Simulation summary

cyclo[C(CH2CH3)CH2CH2CH2CH]* + * → cyclo[C(CH2CH3)CH2CH2CHCH]* + H* over Mo(110) | rev-vdW-DF2 (remark: this method missed its lab check) | energy barrier for the surface reaction from the adsorbed initial state 0.34 eV | TS energy vs. gas-phase reactant -1.37 eV
the reaction Ru(PhEt)(chd)* → Ru(cyclo[C(CH2CH2)CHCHCHCHCH])(chd)* + H* on Ru(10-15), PhEt: ethylbenzene, chd: 1,3-cyclohexadiene | rev-vdW-DF2 (remark: this method missed its lab check; a bond is so stretched that an adsorbate may be little more than its pieces) | energy barrier for the surface reaction from the adsorbed initial state 0.51 eV
the reaction BBB* → B2* + B* on Rh(111) | rev-vdW-DF2 (remark: this method missed its lab check) | energy barrier for the surface reaction from the adsorbed initial state 0.61 eV
loss of one F atom from adsorbed CF2C(O)O to the Ir(111) surface, leaving CFC(O)O* and F* | rev-vdW-DF2 (remark: this method missed its lab check) | energy barrier for the surface reaction from the adsorbed initial state 0.46 eV
the reaction COH* → OH* + C* on Si-terminated C49-TiSi2(021) (axes a < c < b) | optB88-vdW//rev-vdW-DF2 (remark: the same calculation in rev-vdW-DF2 missed its lab check) | energy barrier for the surface reaction from the adsorbed initial state 0.20 eV
reaction C6H6* → cyclo[CCHCHCHCHCH]* + H* on Si-terminated tetragonal MoSi2(112) precovered with 16.9 Si per nm², in-plane cell area 1.24 nm² | r²SCAN+rVV10//rev-vdW-DF2 (remark: the same calculation in rev-vdW-DF2 missed its lab check on clean surfaces' barriers; the surface itself rearranges; the layer rearranges into a lower form than its reference; the layer has a lower arrangement that the search missed; counts from the reactant's rearranged layer; the top may be too high, as its layer is in a higher form than the reactant's) | energy barrier for the surface reaction from the adsorbed initial state 1.47 eV | reverse activation barrier from the separately adsorbed products 2.26 eV